Calculated properties

* a-Al2O3 with an OH site density of 7.2 sites/nm², reaction O-H* + AlMe2(OiPr) → O-AlMe(OiPr)* + CH4 (AlMe2(OiPr) = isopropoxodimethylaluminium) at a full inhibitor layer of (dimethylamino)trimethylsilane (bound by SiMe3(NMe2) + H* → SiC3H9* + C2H7N; 2.7 per nm²), less one molecule per cell,, 1.11 nm² cell, gas at 10 Pa: transition-state theory on optB88-vdW//r2SCAN+rVV10 (remark: not checked against measurements; one patch of a glass that a learned potential made; the slab has a lower form; with estimated vibrations) base-10 logarithm of the per-site net rate in s⁻¹ at 150 °C, assuming no competing reactions 4.4, base-10 logarithm of the per-site net rate in s⁻¹ at 250 °C, assuming no competing reactions 4.3, base-10 logarithm of the per-site net rate in s⁻¹ at 350 °C, assuming no competing reactions 4.3
* Zn0.67Mg0.33O (wurtzite), Al content 8.33% of cation sites, compensating cation vacancies 4.17% of cation sites, stress-free, one quasi-random Zn26Mg16Al4O48 cell: LDA (remark: not checked against measurements) a lattice parameter 3.198 Å, unit-cell parameter c 5.040 Å